| crystal | space group | case | functional | result |
|---|---|---|---|---|
| Zr3V2Ga6 | Pmmn | - | r2SCAN meta-GGA | Zr-4d N(EF) per eV per Zr atom 0.61; V-3d N(EF) per eV per V atom 0.68; Ga-4s N(EF) per eV per Ga atom 0.014; Ga-4p N(EF) per eV per Ga atom 0.16 |
| monoclinic NaSbS2 | C2/c | - | r2SCAN meta-GGA | electron density-of-states effective mass 1.9 m_e; conduction band effective density of states Nc at 300 K 6.6e+19 per cm³; energy distance from the lowest conduction band to the next 0.00 eV; hole effective mass 0.41 m_e; hole density-of-states effective mass 0.43 m_e; valence band effective density of states Nv at 300 K 7.1e+18 per cm³ |
| C7H7ClO4 | P-1 | - | r2SCAN+rVV10 | C45 3.2 GPa; C46 2.5 GPa; C56 4.2 GPa |
| Li3Cr2VO6 | C2/m | - | r2SCAN+U | V NQCC (absolute value) 8.60 MHz; position of the highest-frequency peak in the vanadium NQR spectrum 1.67 MHz |
| Cs3In2Cl9 | R-3c | - | r2SCAN+rVV10 | In NQCC (absolute value) 90.6 MHz; position of the highest-frequency peak in the indium NQR spectrum 15.1 MHz |
| Ca3NpN4 | I4/mmm | 237Np Mössbauer spectrum | r2SCAN meta-GGA | Np Mössbauer isomer shift with respect to NpAl2 -46 mm/s |
| AgCu2SnF8 | C2/m | - | r2SCAN+U | magnitude of the spin contribution to the copper magnetic moment in the presence of SOC 0.42 μB; total spin mag. moment incl. SO coupling 0.99 μB per formula unit |
| double perovskite CaMnTi2O6 | P4_2mc | - | r2SCAN+U | Pugh ratio (K/G) 1.80; longitudinal speed of sound 8.57 km s⁻¹; shear wave velocity 4.85 km s⁻¹; average sound velocity 5.39 km s⁻¹; T_Debye 726 K; minimum lattice thermal conductivity 2.1 W/(m·K) |
| Pb2AcInTe4 | I-4m2 | - | r2SCAN+rVV10 | formation energy -0.84 eV atom⁻¹ |
| ErCuSb2 | P4/nmm | - | r2SCAN meta-GGA | density of states at the Fermi energy 0.29 per eV per atom |
| Cs2TlZn2F7 | I4/mmm | - | r2SCAN meta-GGA | calculated band gap Eg 4.82 eV |
| Sc2Fe3Ge | P6_3/mmc | - | r2SCAN meta-GGA | ρλ figure of merit along the worst transport axis 126 ×10⁻¹⁶ Ω m² |
| Rb2SrPuBr8 | P2/m | - | r2SCAN+rVV10 shifted to the HSE06 gap | n(589 nm) at 30° from the a axis 1.65; index of refraction for b-polarized light (589 nm) 1.71; refractive index at 589 nm at 28° to the c axis 1.84 |
| LaRh3Pt2 | P6/mmm | - | r2SCAN meta-GGA | imaginary part of the interband dielectric function at 0.5 eV 110; imaginary part of the interband dielectric function at 0.75 eV 68; imaginary part of the interband dielectric function at 1 eV 51; imaginary part of the interband dielectric function at 1.25 eV 41; imaginary part of the interband dielectric function at 1.5 eV 34; imaginary part of the interband dielectric function at 2 eV 21 |
| ZrCoNiSn | F-43m | - | r2SCAN meta-GGA | unscreened Drude ħω_p 1.89 eV; lowest plasmon energy 17.09 eV; solar-weighted absorptance of an optically thick sample 49 %; visible light transmittance of a 10 nm film 29 %; mean interband ε″ (800–2500 nm) 36 |
| SrI2 | Pnma | - | HSE06 hybrid DFT | calculated band gap Eg 4.70 eV |